First-principles data

r2SCAN meta-GGA predicts that ZnAlON (space group Pmc21) has a mass density of 4.61 g cm⁻³, an energy relative to the most stable decomposition products of -10 meV atom⁻¹ and a cohesive energy of 4.86 eV/atom.
optB86b-vdW gives 1T-HfSe₂ (space group P-3m1) a net spin moment of 0.00 μB per atom.